Calculated properties

crystal & space group & functional & E_rel (reference: P-4m2 ordering, 22% unlike pairs) [meV atom⁻¹] \\
\hline
Hg3 S2 Se1 & I-4m2, #119 & PET-OMat-S (machine-learned potential) & 0.452 \\